At the PET-OMat-S (machine-learned potential) level, WMo5 in C2/m shows a volume of 15.9 Å³/atom.
According to r²SCAN, BaCsF3 in R3c has a volume of 24.9 Å³/atom.
According to r²SCAN, BeMg4SSe4 in R3m has a volume of 23.7 Å³/atom.
At the PBEsol level, NiAlP in P63/mmc shows a lowest optical phonon at the zone centre (negative if imaginary) of -86.50 cm⁻¹.